DFT results

## Ge3Si7 in Imm2
HSE06@PBE results
calculated VBM–CBM gap: 1.0 eV
experiment: Si0.7Ge0.3 (alloy, amorphous): optical gap = 1.5 eV (film, hydrogenated (a-SiGe:H), Tauc plot)

## Cu2 Ni1 Zn1 in P4/mmm, at 6 GPa
optB88-vdW results
calculated VBM–CBM gap: 0.0 eV

## Zr2Mo2C3Si in P63mc
r2SCAN results
calculated VBM–CBM gap: 0.0 eV

## NbSbO5 in Cc
optB88-vdW results
calculated VBM–CBM gap: 2.1 eV